Computed values

Cu4 supported on 4H-SiC(0001) with one H bonded to every surface Si atom by r²SCAN+rVV10 (remark: this method missed its lab check; reactions weren't searched for, so a lower one may exist) => energy of a form that breaks surface bonds, relative to the lowest intact form -1.15 eV
Al_6 cluster on Ru(0001) with a 1/4 ML (2×2) O overlayer in hcp hollow sites by r²SCAN+rVV10 (remark: the slab's magnetism may be an artefact; this method missed its lab check; reactions weren't searched for, so a lower one may exist) => energy of a form that breaks surface bonds, relative to the lowest intact form -5.19 eV
2-atom titanium cluster on the bare (001) face of β-Mo2N by GGA-PBEsol (remark: the same calculation in r2SCAN+rVV10 missed its lab check; reactions weren't searched for, so a lower one may exist) => energy of a form that breaks surface bonds, relative to the lowest intact form -0.24 eV
2-atom W cluster on the TiN(111) surface terminated with a monolayer of NH substituting for the next N layer by r²SCAN+rVV10 (remark: an idealized termination; this method missed its lab check; reactions weren't searched for, so a lower one may exist) => energy of a form that breaks surface bonds, relative to the lowest intact form -1.29 eV
6-atom antimony cluster on the (111) surface of silicon, each top Si atom capped by one H by r²SCAN+rVV10 (remark: this method missed its lab check; reactions weren't searched for, so a lower one may exist) => energy of a form that breaks surface bonds, relative to the lowest intact form -0.25 eV
Mo_6 on α-Al2O3(0001) with 15.3 μ-OH per nm² (hydroxylated surface) by r²SCAN+rVV10 (remark: this method missed its lab check; reactions weren't searched for, so a lower one may exist) => energy of a form that breaks surface bonds, relative to the lowest intact form -1.94 eV
Al_2/α-cristobalite SiO2(101), F coverage 4.9 per nm² by r²SCAN+rVV10 (remark: this method missed its lab check; reactions weren't searched for, so a lower one may exist) => energy of a form that breaks surface bonds, relative to the lowest intact form -1.49 eV
Mo cluster of 5 atoms on θ-TaN(0001) with the next N layer fully replaced by NH by GGA-PBEsol (remark: an idealized termination; the same calculation in r2SCAN+rVV10 missed its lab check; reactions weren't searched for, so a lower one may exist) => energy of a form that breaks surface bonds, relative to the lowest intact form -2.43 eV
3-atom iridium nucleus on the clean monoclinic HfO2(-111) surface by r²SCAN+rVV10 (remark: this method missed its lab check; reactions weren't searched for, so a lower one may exist) => energy of a form that breaks surface bonds, relative to the lowest intact form -0.39 eV
3-atom Ir cluster on the β-Si3N4(10-10) surface with NH2 and NH groups at 4.5 and 4.5 per nm², respectively by r²SCAN+rVV10 (remark: this method missed its lab check; reactions weren't searched for, so a lower one may exist) => energy of a form that breaks surface bonds, relative to the lowest intact form -0.49 eV
a 4-atom W cluster on bare CoSi2(111), ending in a Si-Co-Si trilayer by r²SCAN+rVV10 (remark: this method missed its lab check; reactions weren't searched for, so a lower one may exist) => energy of a form that breaks surface bonds, relative to the lowest intact form -0.24 eV
Cu_5 cluster on the clean InP(110) surface by r²SCAN+rVV10 (remark: this method missed its lab check; reactions weren't searched for, so a lower one may exist) => energy of a form that breaks surface bonds, relative to the lowest intact form -0.72 eV
monolayer WS2 with an adsorbed Mn_2 cluster by r²SCAN+rVV10 (remark: this method missed its lab check; reactions weren't searched for, so a lower one may exist) => energy of a form that breaks surface bonds, relative to the lowest intact form -2.28 eV
Mo_5 cluster adsorbed on bare tetragonal W2N(001) adopting the β-Mo2N structure by GGA-PBEsol (remark: the surface is metastable, as it has a lower form; the same calculation in r2SCAN+rVV10 missed its lab check; reactions weren't searched for, so a lower one may exist) => energy of a form that breaks surface bonds, relative to the lowest intact form -2.19 eV
monolayer MoSe2 with an adsorbed Rh_2 cluster by r²SCAN+rVV10 (remark: this method missed its lab check; reactions weren't searched for, so a lower one may exist) => energy of a form that breaks surface bonds, relative to the lowest intact form -0.89 eV
Cu_3/1T-PtSe2 (monolayer) by r²SCAN+rVV10 (remark: this method missed its lab check; reactions weren't searched for, so a lower one may exist) => energy of a form that breaks surface bonds, relative to the lowest intact form -2.28 eV